Simulation summary

Compound & Symmetry & System & Functional & Remark & Work function [eV] \\
\hline
ZrHf$_{2}$C$_{2}$N & P$\bar{3}$m1 & (11$\bar{2}$0) surface, 9.8-Å-thick slab & DFT-PBEsol & - & 3.4 \\
Au$_{2}$Pd$_{5}$Sb & I4/mmm & (100) surface, 6.1-Å-thick slab & DFT-PBEsol & - & 5.0 \\
Y3Pd2 & P4/mbm & (100) surface, 3.8 Å film & r2SCAN+D3(BJ) & - & 3.1 \\
Rh$_{4}$IrNb$_{5}$ & P4/mmm & (101) surface, 8.4-Å-thick slab & DFT (r2SCAN) & - & 4.1 \\
Cu$_{6}$Ba$_{2}$P$_{3}$ & P$\bar{6}$2m & (10$\bar{1}$0) surface, 20.0-Å-thick slab & DFT (r2SCAN) & doubtful: the cells may differ in a second way, such as a distortion that only some of them made, so their differences needn't come from the stated change & 2.6 \\
V$_{2}$PtS$_{6}$ & - & substitutional titanium impurity at the vanadium site in a sheet, 1 out of 6 & DFT (r2SCAN) & doubtful & 5.9 \\
MgZrSn & - & (001) film, about 8 Å thick (on the ordered crystal's own axes), with Si for the outermost Sn & TM & - & 4.0 \\
Al$_{2}$Nb$_{3}$ZrC$_{2}$ & P3m1 & (11$\bar{2}$0) surface, 6.3-Å-thick slab & DFT (r2SCAN) & - & 3.3 \\
Co3Ni2O8 & C2/m & (100) surface, 13.3 Å film & DFT-PBEsol & doubtful & 5.5 \\
Cu$_{2}$CaSi & R$\bar{3}$m & (10$\bar{1}$0) surface, 7.1-Å-thick slab & DFT (r2SCAN) & - & 3.8 \\
In$_{2}$ZnPdPt$_{2}$Hf$_{3}$ & Amm2 & (010) surface, 12.9-Å-thick slab & HSE03 & - & 4.3 \\
AlAg$_{8}$ & I4/mmm & (100) surface, 4.3-Å-thick slab & AM05 & doubtful & 4.0 \\
SnAgMg & I4/mmm & (110) surface, 6.8-Å-thick slab & DFT-PBEsol & - & 4.1 \\
InRuSc & - & (10$\bar{1}$0)-oriented film, thickness t ≈ 11 Å (ordered-cell indices), Si substitution at the outermost In sites & HSE03 & - & 4.1 \\
Ni$_{5}$Pd$_{4}$Fe$_{4}$ & - & (100)-oriented film, thickness t ≈ 9 Å (ordered-cell indices), Co substitution at the outermost Fe sites & DFT-PBEsol & - & 4.7 \\
MoHfO$_{4}$ & Cmmm & (100) surface, 10.0-Å-thick slab & HSE12 & doubtful: this k-mesh is coarse for a metal & 5.3 \\